AlN (P63mc), ordered alloy with Y on 1 of 8 Al sites, wurtzite structure, neutral Al7YN8 cell of symmetry P3m1, in tension along [0001], other stresses relaxed by r2SCAN → dilatation at 1% applied strain in tension 0.5 %, dilatation at 2.5% applied strain in tension 1.4 %, dilatation at 5% applied strain in tension 2.8 %, dilatation at 7.5% applied strain in tension 4.4 %, dilatation at 10% applied strain in tension 6.1 %, dilatation at 12.5% applied strain in tension 7.9 %
cubic Si (Fd$\bar{3}$m), isotropic in-plane tensile strain, (110) orientation, out-of-plane lattice spacing optimized by r2SCAN → volume strain ε$_{V}$ at 12% in-plane biaxial strain 21.7 %, volume strain ε$_{V}$ at 14% in-plane biaxial strain 25.9 %, volume strain ε$_{V}$ at 16% in-plane biaxial strain 30.3 %, volume strain ε$_{V}$ at 18% in-plane biaxial strain 34.5 %, volume strain ε$_{V}$ at 20% in-plane biaxial strain 38.8 %, volume strain ε$_{V}$ at 22% in-plane biaxial strain 43.1 %
GaAs (F-43m), in tension along [210], other stresses relaxed by r2SCAN → dilatation at 30% applied strain in tension 9.0 %